First-principles data

Compound & Symmetry & Method & Remark & Result \\
\hline
AlCl4 & C2/m & r2SCAN+rVV10 & - & m_h* along [101̄] 3.9 m_0; hole mass 24° off [101] 38 m_0 \\
LaSb₂O₆ & P3̄1m & r²SCAN & - & La-site V_zz -5.04 ×10²¹ V/m²; La-site field-gradient asymmetry parameter 0.00; modulus of the lanthanum nuclear quadrupole coupling e²Qq/h 25.1 MHz; highest-frequency La NQR line 5.38 MHz; Sb-site V_zz 4.56 ×10²¹ V/m²; Sb-site field-gradient asymmetry parameter 0.00 \\
AlNi₆Cr & P4/mmm & r²SCAN & - & formation energy -0.2 eV per atom \\
Sb₂O₃ & C2/m & r2SCAN+rVV10 & - & elastic constant C44 16.0 GPa; elastic constant C55 6.6 GPa; elastic constant C66 3.2 GPa; elastic constant C15 -3.7 GPa; elastic constant C25 4.1 GPa; elastic constant C35 -1.2 GPa \\
Bi₂Ge₃Te₆ & R3̄m & r2SCAN+rVV10 & - & m_e* 0.27 m_0 \\
Au₂SrO₄ & I4₁/a & r²SCAN & - & bulk elastic modulus 109 GPa \\
LaZrNi2 & P4/mmm & r²SCAN & - & average volume of lanthanum atoms by Bader partitioning 22.7 Å3; average volume of zirconium atoms by Bader partitioning 14.2 Å3; average volume of nickel atoms by Bader partitioning 19.5 Å3 \\
C₂₄H₃₂N₁₀O₁₀Zn & P1̄ & r2SCAN+rVV10 & - & electron effective mass m_n* (density of states) 9.8 m_0; conduction band effective density of states N_c at 300 K 7.7e+20 cm⁻³; energy of the next conduction band above the lowest one 0.05 eV; effective hole mass 20 m_0; valence band DOS mass 12 m_0; valence-band effective DOS at 300 K 1.1e+21 cm⁻³ \\
Pt₃NiO₆ & Cmmm & r2SCAN+U & - & hole effective mass along [001] 0.27 m_0; b-axis hole mass m_h,b 32 m_0 \\
Ce4Si2O7S3 & I41/amd & r²SCAN & - & hull distance 0.0 meV per atom; cohesion energy 6.53 eV per atom; density 5.27 g/cc \\
CrMnZnS₄ & Imma & r²SCAN & metallic, and in good metals electrons carry most of the heat & B/G ratio 2.82; longitudinal elastic wave velocity (v_l) 5.79 km s⁻¹; sound velocity v_T (shear mode) 2.84 km s⁻¹; average acoustic velocity 3.19 km s⁻¹; θ_D 362 K; κ_L,min 0.92 W/m·K \\
C14 Laves phase Au₂K & P6₃/mmc & r²SCAN & - & reflectivity (450 nm) 47 %; reflectivity (550 nm) 37 %; reflectivity (633 nm) 36 %; reflectivity (650 nm) 41 % \\
Nb₂TiSb & P4₂/mmc & r²SCAN & - & rigidity modulus 42.9 GPa; modulus of elasticity in tension 118 GPa; negative ratio of transverse to axial strain 0.38; density 8.13 g/cc; bulk modulus 161 GPa; universal elastic anisotropy index 4.2 \\
Sc₅CN₄ & I4/m & r²SCAN & - & NN Sc–N separation 2.23 Å; NN Sc–C separation 2.25 Å \\
MoAm₂N₄ & Fddd & r²SCAN & - & modulus of the nitrogen nuclear quadrupole coupling e²Qq/h 0.901 MHz; highest-frequency N NQR line 0.787 MHz \\
MoWSe₃S & P3m1 & r2SCAN+rVV10 & - & hull distance 11 meV per atom; cohesion energy 5.01 eV per atom; density 7.60 g/cc; SOC-corrected formation energy -0.736 eV per atom \\